Q: What does r²SCAN give for an O vacancy near the interface of amorphous Al2O3 on amorphous InGaZnO4 (5.1 Å into the amorphous Al2O3 from interface 1) (remark: one site in one model; one charge is only metastable; a nearby site is lower; a lower state of another sort isn't counted; a lower structure may be missing; the same calculation in HSE06 missed its lab check)?
A: The Fermi level above the amorphous InGaZnO4 VBM at which charge states +2 and +1 have equal formation energy is 2.64 eV and the Fermi level above the amorphous InGaZnO4 VBM at which charge states +2 and 0 have equal formation energy is 2.57 eV.

Q: What does TASK give for an O vacancy plus added NH near the interface between amorphous SiO2 and the amorphous InGaZnO4 beneath it (6.4 angstroms inside the InGaZnO4 (amorphous) from interface 1) (remark: one site in one model; a metastable level in HSE06; the passivant doesn't stay bonded at the defect; includes a wider rearrangement of the stack; an unsure charge correction; the same calculation in HSE06 missed its lab check)?
A: The Fermi level above the amorphous InGaZnO4 VBM at which charge states +2 and +1 have equal formation energy is 1.08 eV.

Q: What does r²SCAN give for defect complex of an oxygen vacancy and an added hydrogen atom near the a-HfO2/a-InGaZnO4 heterointerface (1.1 angstroms inside the HfO2 (amorphous) from interface 1) (remark: one site in one model; a metastable level in HSE06; the passivant doesn't stay bonded at the defect; includes a wider rearrangement of the stack; its depth differs with its charge; the same calculation in HSE06 missed its lab check)?
A: The Fermi level above the amorphous InGaZnO4 VBM at which charge states +2 and +1 have equal formation energy is 0.87 eV.